Simulation summary

DFT (r2SCAN) gives tetragonal AgMnZr$_{2}$ (P4/mmm) a formation energy of -0.1 eV per atom.